Simulation summary

InScTe3 (Cc) by PBE → ΔEf -0.69 eV per atom
NiBiAsO5 (P-1) by PBE+U → ΔEf -1.65 eV per atom